At the hybrid DFT (HSE06) level, substitutional Ni on the Al site in aluminum nitride (AlN) (charge -1, spin 1, about Cs symmetry, nucleus: Al with 4 N at 1.85 to 1.92 Å, 3.06 Å from the atom with the most spin) shows an e²qQ/h of ²⁷Al of -4.72 MHz, an asymmetry of the EFG tensor of 0.73, a N↑ − N↓ in the atom's Voronoi cell of 0.002 electrons and a d-projected spin magnetization within the atom's PAW sphere of 0.001 electrons.